DFT results

r2SCAN+D3(BJ) predicts that C24H20ClNO2Se2 (space group P-1, No. 2) has a compression modulus of 8 GPa.